Simulation summary

At the HSE06 level, an added F atom (bonded to 1 C at 1.42 Å; 0.5 Å into the amorphous SiO2 from the interface) at a C dangling bond (backed by three Si) with added F (charge 0; 0.2 Å into the 4H-SiC from the interface) in a stack of SiO2 on 4H-SiC(11-20) (remark: one small model of the interface) shows a ground-state IAO charge of F of -0.31 e. At the HSE06 level, an added F atom (bonded to 2 Hf at 2.04 to 2.11 Å with an angle of 131°; 2.4 Å into the amorphous HfO2 from the interface) at an O vacancy with added 2 F (charge 0; 0.8 Å into the amorphous HfO2 from the interface) in a stack of amorphous HfO2 on amorphous InGaZnO4 (remark: one small model of the interface; includes a wider rearrangement of the stack; atoms move off their sites) shows a ground-state IAO charge of F of -0.48 e. According to HSE06, an added F atom (bonded to 1 Hf at 2.09 Å and 2 In at 2.29 to 2.31 Å; 0.3 Å into the amorphous In2O3 from the interface) at an O vacancy with added 2 F (charge 0; 0.8 Å into the amorphous In2O3 from the interface) in a stack of amorphous HfO2 on amorphous In2O3 (remark: one small model of the interface) has a ground-state IAO charge of F of -0.49 e. According to HSE06, an added F atom (bonded to 1 Si at 1.63 Å and 1 Hf at 2.33 Å with an angle of 125°; 0.1 Å into the amorphous HfO2 from the interface) at an O vacancy with added F (charge +1; 0.1 Å into the amorphous HfO2 from the interface) in a stack of a-HfO2 on a-SiO2 (remark: one small model of the interface) has a ground-state IAO charge of F of -0.49 e. At the HSE06 level, an added F atom (bonded to 1 Si at 1.60 Å; 1.4 Å into the amorphous SiO2 from the interface) at a regular Si-Si bond with added F (charge +1; 0.6 Å into the Si from the interface) in a stack of SiO2 on Si(001) (model 3) (remark: one small model of the interface; the passivant doesn't stay bonded at the defect; the named bond stays whole, and another breaks) shows a ground-state IAO charge of F of -0.54 e. At the HSE06 level, an added F atom (bonded to 1 Al at 1.73 Å and 1 In at 2.30 Å with an angle of 117°; 2.3 Å into the amorphous Al2O3 from the interface) at an O vacancy with added F (charge +1; 2.3 Å into the amorphous Al2O3 from the interface) in a stack of a-Al2O3 on a-InGaZnO4 (remark: one small model of the interface) shows a ground-state IAO charge of F of -0.52 e. According to HSE06, an added F atom (bonded to 1 Ga at 1.86 Å and 1 Zn at 2.06 Å with an angle of 126°; 3.9 Å into the amorphous InGaZnO4 from the interface) at an O vacancy with added 2 F (charge 0; 2.9 Å into the amorphous InGaZnO4 from the interface) in a stack of atomistic model 2 of the all-amorphous SiO2-on-InGaZnO4 stack (remark: one small model of the interface; includes a wider rearrangement of the stack) has a ground-state IAO charge of F of -0.59 e. At the HSE06 level, an added F atom (bonded to 2 Al at 1.75 to 1.96 Å with an angle of 100°; 1.8 Å into the amorphous Al2O3 from the interface) at an O vacancy with added 2 F (charge 0; 0.9 Å into the amorphous Al2O3 from the interface) in a stack of amorphous Al2O3 on amorphous InGaZn4O7 (remark: one small model of the interface) shows a ground-state IAO charge of F of -0.52 e.